DFT results

SrAg2Sn2 (P4/nmm) by r2SCAN → reflectivity for light of wavelength 450 nm 42 %, reflectivity for light of wavelength 550 nm 38 %, reflectivity for light of wavelength 633 nm 59 %, reflectivity for light of wavelength 650 nm 63 %
CeVI6 (P-31m) by r2SCAN+U+rVV10 → average Bader volume per Ce atom 20.3 Å3, average Bader volume per V atom 12.9 Å3, average Bader volume per I atom 47.8 Å3
Hg2V2O7 (Pnma) by r2SCAN → Hg 5d electron count per atom (filled states) 9.8, DOS-weighted average of E − E_VBM over occupied Hg 5d states -4.88 eV, V 3d electron count per atom (filled states) 2.9, DOS-weighted average of E − E_VBM over occupied V 3d states -3.56 eV, O 2p electron count per atom (filled states) 4.8, DOS-weighted average of E − E_VBM over occupied O 2p states -2.71 eV
CaPtZnGa2 (Imm2, #44) by r2SCAN → Ga 4p electron count per atom (filled states) 2.6, mean energy of the filled gallium 4p states measured from the Fermi level -3.15 eV
K2Ag4Se3 (C2/m, #12) by r2SCAN shifted to the HSE06 gap → long-wavelength limit of the optical refractive index n∞ 2.74, ε∞ 7.48, n at 589 nm 2.75, double refraction at long wavelengths 0.330, birefringence Δn at 589 nm 0.227, energy at which direct absorption first reaches 1 per micrometre 0.66 eV
Sr4Cu (I4/m, #87) by r2SCAN → volume magnetization μ0M 0.012 T
Sc6HfIn (P4/mmm, #123) by r2SCAN → N(EF) with SOC 0.92 per eV per atom
V2Ir2Pd (P4/mbm, #127) by r2SCAN → Vzz(V) 4.78 ×10²¹ V/m², vanadium electric field gradient (EFG) asymmetry parameter 0.42, magnitude of the V quadrupole coupling constant 6.01 MHz, highest zero-field quadrupole resonance frequency of the V nuclei 1.26 MHz